Calculations on the second transition state in the aqueous cleavage of the In-O bond of In(OH)2(H2O)-OSn(OH)3 (a cluster model of an oxide of In, Ga, Zn or Sn, such as IGZO or ITO) by HF (3 further explicit waters, etchant at 1 mol/L, a path on which the metal first binds the new group; at this point: In-O breaks) with B3LYP-D4/C-PCM yield an imaginary frequency (absolute value) of 58 cm^-1.

With ωB97X-D3(BJ), we obtain for the transition state of the gas-phase abstraction Rh(Me-amd)(CO)2 + O → Rh(CH3NC(CH3)NCH2)(CO)2 + OH (triplet path; Me-amd: N,N'-dimethylacetamidinate) an imaginary frequency ν‡ (absolute value) of 1861 cm^-1, a bond length d_Rh–O of the additional bond between the two reacting species of 2.16 Å, a Mayer bond order of the extra rhodium–oxygen bond connecting the two reactant fragments of 0.78, an overall charge on the first reactant's atoms by Hirshfeld (stockholder) partitioning of 0.37 e and a net spin population on the first reactant fragment of 1.13.

Calculations on the transition state of the gas-phase ligand exchange ZnCl2 + SiH(CH3)3 → ZnHCl + SiCl(CH3)3 (singlet path) with ωB97X-D3(BJ) yield an imaginary frequency ν‡ (absolute value) of 193 cm^-1, a bond length d_Zn–Si of the additional bond between the two reacting species of 2.94 Å, a Mayer bond order of the extra zinc–silicon bond connecting the two reactant fragments of 0.18 and an overall charge on the first reactant's atoms by Hirshfeld (stockholder) partitioning of -0.07 e.

With ωB97X-D3(BJ), we obtain for the transition state of the gas-phase protolysis Ti(CH3CH(CH3)O)4 + HCl → Ti(CH3CH(CH3)O)3Cl + CH3CH(CH3)OH (singlet PES) an imaginary frequency ν‡ (absolute value) of 165 cm^-1 and an overall charge on the first reactant's atoms by Hirshfeld (stockholder) partitioning of 0.25 e.